DFT results

SevenNet-l3i5 (machine-learned potential) predicts that vaterite calcium carbonate (Ama2 model) has a formation enthalpy of -2.25 eV/atom. In the lab, CaCO3 (α (calcite)) shows a formation enthalpy of -1208 kJ/mol (298 K).
rigid-ion Morse (force field) predicts that Ba<sub>4</sub>Ge<sub>3</sub>O<sub>10</sub> (space group I4/mmm) (+1.5% [110] uniaxial strain) (remark: without LO-TO splitting) has a top zone-centre optical mode of 712 cm-1.
r2SCAN+rVV10 predicts that ordered Mg<sub>0.75</sub>Zn<sub>0.25</sub>S (space group I-42m) has a cell volume per atom of 21.7 Å^3/atom.
DFT (r2SCAN) predicts that NiLaCa<sub>2</sub>Sr (space group P4/mmm) ((100)-plane biaxial strain: -2.25%) has a mean density of states in a window of roughly ±0.2 eV centred on E<sub>F</sub> of 0.726 states/eV per atom, an E<sub>strain</sub> of 7.734 meV per atom and an average in-plane normal stress (+ tensile, − compressive) of -1.571 GPa.
DFT (r2SCAN) gives Ti3W3Al2C4 (space group P-3m1) a formation enthalpy of -0.42 eV/atom.
rVV10 gives Hf3SSe4Te (space group P3m1) (+1% uniaxial strain along [11-20]) a frequency of the lowest Γ-point optical mode (negative values denote imaginary frequencies) of 17.73 cm-1.
DFT-PBEsol predicts that MoV<sub>3</sub>Si<sub>2</sub>Ge<sub>2</sub> (space group Pmm2) has a frequency of the lowest Γ-point optical mode (negative values denote imaginary frequencies) of 106.5 cm-1, a λ<sub>ep</sub> of 0.417 and a mean free path of electrons at room temperature of 4.880 nm.
r2SCAN+D3(BJ) gives Sn<sub>3</sub>NbSe<sub>8</sub> (space group P2/m) a cell volume per atom of 25.6 Å^3/atom.
rVV10 gives Hf2SSe2Te (space group P3m1) an elastic stiffness c33 of 41.25 GPa, an elastic stiffness c44 of 7.50 GPa and an isotropic Poisson ratio (VRH) of 0.266.
DFT (r2SCAN) predicts that MoN2 (space group P-6m2) (at 10 GPa) has a relative change in volume ΔV/V<sub>0</sub> of -2.766 %.
hybrid DFT (HSE06) predicts that Cu<sub>2</sub>Ni<sub>3</sub>Y (space group P6/mmm) ((0001)-plane biaxial strain: +1.5%) has a cell volume per atom of 14.1 Å^3/atom.
PBEsol+D3(BJ) predicts that Ga<sub>3</sub>Mg<sub>6</sub>Si<sub>2</sub>Ge (space group C2) ((001)-plane biaxial strain: -2.4%) has a mean density of states in a window of roughly ±0.4 eV centred on E<sub>F</sub> of 0.218 states/eV per atom.